Calculated properties

monoclinic Ta$_{4}$Bi$_{8}$Y$_{3}$LuO$_{28}$ (P2/m) by r²SCANh => calculated band gap with spin-orbit coupling 2.98 eV, density 8.62 g/cm³, energy above competing phases 64 meV/atom
Cs10As2S8BrCl3 (Cm) by HSEsol => calculated band gap with spin-orbit coupling 3.40 eV, density 3.38 g/cm³, energy above competing phases 54 meV/atom
WN16S15F48 (Cm) by HSE06+D3 => calculated band gap with spin-orbit coupling 5.49 eV, density 2.37 g/cm³, energy above competing phases 492 meV/atom
monoclinic SnCa$_{15}$Ge$_{16}$O$_{48}$ (Cm) by r²SCANh => calculated band gap with spin-orbit coupling 1.93 eV, density 5.34 g/cm³, energy above competing phases 89 meV/atom